DFT results

compound & symmetry & case & method & remark & result \\
\hline
SrCuAu$_4$Sn$_2$ & R$\bar{3}$m, #166 & - & r2SCAN & - & electrons per atom (filled shells, Sn 5p) 3.1; band centre from the Fermi level (filled shells, Sn 5p) -3.36 eV \\
SrCaPdGa & Amm2 & - & r2SCAN & - & mean Bader charge (Sr) 1.29 e; mean Bader charge (Ca) 1.32 e; mean Bader charge (Pd) -1.59 e; mean Bader charge (Ga) -1.02 e \\
Mg2Ir3Sn2 & R-3m & - & r2SCAN & - & absorption of a small sphere in water (400 to 700 nm) 20 μm²/μm³; absorption of a small sphere in water (700 to 1350 nm) 5.6 μm²/μm³ \\
Cu$_2$ZrSi & Cmcm, #63 & - & r2SCAN & - & shear modulus 66.9 GPa; Young's modulus 175 GPa; Poisson ratio 0.31; density 7.05 g/cm³; hydrostatic bulk modulus 154 GPa; universal anisotropy index 1.5 \\
LaAu$_4$Cd$_2$ & I4/mmm, #139 & - & r2SCAN & - & colour CIELAB (L*) 82; colour CIELAB (a*) -2; colour CIELAB (b*) 5; colour CIELAB (C*) 5 \\
Na$_2$GeAs$_2$ & Ibam, #72 & - & r2SCAN+rVV10 & - & electron density of states mass 0.75 m_e; effective density of conduction states at 300 K 1.6e+19 per cm³; distance to the next conduction band 1.44 eV; hole mass 1.5 m_e; hole density of states mass 2.4 m_e; effective density of valence states at 300 K 9.4e+19 per cm³ \\
C$_{16}$H$_8$MnN$_{10}$O$_4$ & P2$_1$/c, #14 & - & r2SCAN+rVV10 & - & volume 12 Å³ per atom \\
VCuSb & I4/mmm, #139 & - & r2SCAN with spin–orbit coupling & - & orbital moments (spins along c, V) -0.029 μB; orbital moments (spins along a, V) -0.017 μB \\
SnBr$_2$ (tin(II) bromide) & P6$_3$/m, #176 & - & r2SCAN+rVV10 & - & electrons per atom (filled shells, Sn 5s) 1.9; band centre from the valence band top (filled shells, Sn 5s) -4.70 eV; electrons per atom (filled shells, Sn 5p) 1.5; electrons per atom (filled shells, Br 4p) 5.3; band centre from the valence band top (filled shells, Br 4p) -1.98 eV \\
Rb2Tl2PtO6 & C2/m & - & r2SCAN & - & electron effective mass 0.63 electron masses \\
Sm2(SeO3)3 & P-1 & - & r2SCAN & - & elastic constant (C11) 126 GPa; elastic constant (C12) 21.4 GPa; elastic constant (C13) 23.5 GPa; elastic constant (C22) 70.4 GPa; elastic constant (C23) 20.8 GPa; elastic constant (C33) 97.0 GPa \\
SrIn$_2$Te$_2$Se$_2$ & Cccm, #66 & - & HSE06 & - & computed band gap 2.1 eV \\
SrSiO3 & Pna21 & - & r2SCAN & - & elastic constant (C11) 116 GPa; elastic constant (C12) 54.0 GPa; elastic constant (C13) 33.4 GPa; elastic constant (C22) 117 GPa; elastic constant (C23) 36.7 GPa; elastic constant (C33) 93.5 GPa \\
Ca2Ni2GaC & Immm & - & r2SCAN & - & quadrupole coupling size (Ni) 15.2 MHz; highest NQR line (Ni) 7.67 MHz; field gradient Vzz (Ga) -13.5 ×10²¹ V/m²; field gradient's asymmetry (Ga) 0.82; quadrupole coupling size (Ga) 56.0 MHz; highest NQR line (Ga) 31.0 MHz \\
Cu$_2$ZrSe$_2$S & C2/m, #12 & - & r2SCAN & - & electron mass (along b) 0.39 m_e; electron mass (at 20° from the normal to the bc plane) 1.1 m_e; electron mass (at 20° from c) 2.9 m_e \\
Tb$_4$Fe$_3$B$_6$ & C2/m, #12 & - & r2SCAN & metallic, and in good metals electrons carry most of the heat & bulk over shear modulus 2.52; longitudinal sound speed 4.41 km/s; transverse sound speed 2.25 km/s; mean sound speed 2.52 km/s; Debye temperature 312 K; minimum lattice thermal conductivity 0.86 W/(m K) \\
Y$_2$IrAl$_8$ & P4/mmm, #123 & 193Ir Mössbauer effect & r2SCAN & - & isomer shift against Ir metal (Ir) 0.70 mm/s \\
Rb$_3$Pu$_3$SnSe$_8$ & R$\bar{3}$m, #166 & 119Sn Mössbauer effect & r2SCAN+rVV10 & - & isomer shift against CaSnO3 or SnO2 (Sn) 2.06 mm/s; quadrupole splitting (Sn) 0.13 mm/s; field gradient Vzz (Sn) -1.55 ×10²¹ V/m²; field gradient's asymmetry (Sn) 0.00 \\
C12H12BIN8Pb & P-1 & - & r2SCAN shifted to the HSE06 gap with spin–orbit coupling & - & refractive index at 589 nm (at 26° from c) 1.81; refractive index at 589 nm (at 51° from b) 1.84; refractive index at 589 nm (at 42° from b) 1.92 \\
CoTcF$_6$ & R$\bar{3}$, #148 & - & r2SCAN+U & - & site moments (Co) 2.64 μB; site moments (Tc) -1.72 μB; site moments (F) -0.04 μB \\
Zr$_2$C (dizirconium carbide) & Pnma, #62 & - & r2SCAN & - & unscreened plasma energy of free electrons 3.01 eV; least unscreened plasma energy over polarisations 2.66 eV; lowest plasmon 16.32 eV; sunlight absorbed by an opaque piece 51 %; daylight through a 10 nm film 39 %; width of hyperbolic range 0.00 eV \\
Sr2WO5 & Cmcm & - & r2SCAN & - & hole mass (along a) 3.0 m_e; hole mass (along c) 22 m_e \\
Bi2Cu2ScO4Se2 & I4/mmm & - & r2SCAN+rVV10 & - & nearest neighbours (Bi–O) 2.21 Å; nearest neighbours (Sc–O) 2.27 Å; nearest neighbours (Cu–Se) 2.43 Å \\
NiAg$_2$Zn$_5$ & I4/mmm, #139 & - & r2SCAN & - & volume 14 Å³ per atom \\
MgIrCuGa & F$\bar{4}$3m, #216 & - & r2SCAN & - & nearest neighbours (Ir–Ga) 2.63 Å; nearest neighbours (Mg–Cu) 2.63 Å; nearest neighbours (Mg–Ir) 2.63 Å \\
C5H4ClNO3S & P21/c & - & r2SCAN with spin–orbit coupling & - & valence spin splitting 0.00 meV; valence spin splitting coefficient α 0.00 eV Å; conduction spin splitting 0.00 meV; conduction spin splitting coefficient α 0.00 eV Å \\
LaCrO4 & P21/c & - & r2SCAN+U & - & Curie temperature 15 K; mean field temperature 19 K; Curie Weiss temperature 19 K; magnon bandwidth 17 meV; spin wave stiffness 41 meV Å²; exchange stiffness 0.20 pJ/m \\
K3La3HfS8 & R-3m & - & HSE06 & - & computed band gap 3.0 eV \\
Mn2Fe2IrPtAl2 & P-4m2 & - & r2SCAN & - & absorption of a small sphere in water (400 to 700 nm) 13 μm²/μm³; absorption of a small sphere in water (700 to 1350 nm) 4.4 μm²/μm³ \\
Au$_6$Zn$_6$Ga & P6/mmm, #191 & - & r2SCAN & - & resistivity times mean free path along worst axis 15.0 ×10⁻¹⁶ Ω m² \\
BaLa$_2$Mg$_9$ & R$\bar{3}$m, #166 & - & r2SCAN & - & field gradient Vzz (La) -4.71 ×10²¹ V/m²; field gradient's asymmetry (La) 0.00; quadrupole coupling size (La) 23.5 MHz; highest NQR line (La) 5.03 MHz \\
Ti$_2$Zn$_2$Al & Cmmm, #65 & - & r2SCAN & - & mean Bader basin volume (Ti) 12.5 Å³; mean Bader basin volume (Zn) 17.7 Å³; mean Bader basin volume (Al) 16.7 Å³ \\